* NaMnAs (P4/nmm), +2.4% biaxial strain in the (110) plane: PBE (remark: doubtful: the gap is so narrow that the bands may be inverted) me* 1.81 m_e
* Cd8Se2Te3S3 (Pm): MACE-MPA-0 (machine-learned potential) (remark: without LO-TO splitting) ω_max(Γ) 247 cm-1
* hafnium zirconate (P-4m2), -1.6% biaxial strain in the (001) plane: r2SCAN E_strain 11.25 meV per atom, half-trace of the in-plane stress tensor (compression negative) -10.07 GPa
* intermetallic Pt3Ni3Sn2 (P-4m2), -2.4% uniaxial strain along [110], other dimensions held: PET-MAD-S 1.6 (machine-learned potential) E_strain 8.357 meV per atom, stress along the uniaxial loading direction (positive for tension) -8.009 GPa